First-principles data

compound, space group, system, method, remark, result
abstraction SiH₂I₂(g) + CH₃(g) → SiHI₂(g) + CH₄(g), -, -, transition-state theory with Eckart tunneling on CCSD(T)//ωB97X-D3(BJ), "this method's rates of abstraction were about tenfold off measurements; its basis overbinds saddles with such heavy atoms, so the barrier is probably too low", log10(k∞/cm³ molecule⁻¹ s⁻¹) at 100 °C -15.2; log10(k∞/cm³ molecule⁻¹ s⁻¹) at 200 °C -14.6; log10(k∞/cm³ molecule⁻¹ s⁻¹) at 300 °C -14.1; log10(k∞/cm³ molecule⁻¹ s⁻¹) at 400 °C -13.8
(111) surface of iridium with 25% of its fcc hollows occupied by oxygen in a 2×2 superstructure, -, "Ru atom (in C10H9Ru; bonded to 10 C) of the adsorbed product of the step RuCp2 → C10H9Ru* + H* (RuCp2 dissociates at a C-H bond of a ring), areal coverage of 0.98 per square nanometer", RPBE ΔSCF on r²SCAN+rVV10 geometries, "its lab check passed, but had no case like this; its calibration, in a metal, may not carry over; the product may have lower forms; less sure for a transition metal in a compound", "Ru 3d5/2 binding energy (referenced to the Fermi level, calibrated to one measured line) 279.92 eV"
the aqueous cleavage of the Si-Si bond of Si(SiH3)2(OH)-SiH3 (a cluster model of silicon) by water, -, "6 further explicit waters, in pure water, associative path", r²SCAN-D4/SMD//B3LYP-D4, this method missed its lab check, Gibbs free energy barrier at 25 °C (largest rise from the reactants or any preceding minimum) 84.4 kJ mol⁻¹; log10 of the per-bond transition state theory rate in s⁻¹ at 25 °C in pure H2O -2.0
Al, Fm-3m, "N-S pair (interstitial N and S off-centre on a vacant Al site), 108-site supercell, 3.15 Å apart, sharing no host neighbours, N beside 4 Al, S beside 3 Al", RPBE on rescaled r²SCAN geometries, "not checked against measurements; takes r2SCAN's k-mesh correction, which is too large for this functional; may include binding to the vacancy beside S", binding energy of the complex (positive if association is favoured) 0.386 eV